Computed values

With PBEsol, we obtain for the band of the C-H stretch of CH3 bonded to N (one mode per cell) at the reacting site after the step SiMe3(NMe2) → SiMe3* + NMe2* on clean α-quartz SiO<sub>2</sub>(0001), its surface capped by siloxane (Si-O-Si) bridges (1.4 nm² cell) (remark: not checked against measurements; the product may have lower forms; rough, from few k-points) an infrared intensity (per cell, summed over both in-plane directions) of 6.2 km/mol.